a ZrPt$_2$Si$_2$(100) slab (space group P4/nmm, #129) (5.8 Å thick layer) was studied in DFT (PBEsol), where its surface energy equals 1.97 J/m2.
ordered Cd$_{0.75}$Hg$_{0.25}$S (space group Pm, #6) was studied in WC (remark: doubtful: it includes the strain energy of another functional's geometry), where its formation energy equals -0.57 eV/atom.
Cl substituting for F (site 3 of 3) in Pd2InF8 (space group C2/m) (1 in 24) was studied in SevenNet-l3i5 (machine-learned potential), where its substitution energy equals 1.54 eV.
a BaAg$_5$Ga$_2$(010) slab (space group Immm, #71) (7.5 Å thick layer) was studied in WC (remark: doubtful), where its density of states within about 0.2 eV of the Fermi level equals 0.442 states/eV per atom.
A V$_{\mathrm{Sn}}$[0] center (site 1 of 3) in Sr$_2$Pd$_3$InSn$_4$ (space group P$\bar{4}$m2, #115) (30-atom cell, chemical potentials of the pure elements) was studied in DFT (r2SCAN), where its formation energy equals 1.69 eV.
A Cd$_{\mathrm{Pd}}$ center in PdAu$_7$ (space group Fm$\bar{3}$m, #225) (site fraction 1/4) was studied in DFT (r2SCAN), where its substitution energy equals -0.15 eV.
In experiments on BeTe (F-43m), the band gap is 2.8 eV (indirect). zinc-blende beryllium telluride was studied in hybrid DFT (HSE06), where its calculated widest gap near the Fermi level equals 2.656 eV and its calculated gap between filled and empty levels equals 2.656 eV.
Within hybrid DFT (HSE06), a V$_{\mathrm{O}}$[0] center (site 1 of 8) in CaLa$_3$Ti$_4$O$_{12}$ (space group Pm, #6) (40-atom cell, chemical potentials of the pure elements) (remark: doubtful: it includes the strain energy of another functional's geometry) is found to have a formation energy of 6.23 eV.